Q: What does DFT (r2SCAN) give for V2Mo5 in C2/m?
A: The volume-specific absorption cross-section σ_abs/V of a small sphere in H₂O (400–700 nm) is 9.9 μm²/μm³ and the volume-specific absorption cross-section σ_abs/V of a small sphere in H₂O (700–1350 nm) is 3.8 μm²/μm³.